Computed values

formula & symmetry & system & method & result \\
\hline
ScTi2Ir9 & P4/mmm & neutral Ti-on-Sc antisite, 48-atom cell & hybrid DFT (HSE06) & D(E) averaged from about 0.4 eV below to about 0.4 eV above E$_{F}$ 0.641 states/eV per atom \\
AuAg3In8 & Pm-3m & (111) surface, 3.8 Å film & hybrid DFT (HSE06) & calculated bandgap energy 0.0 eV \\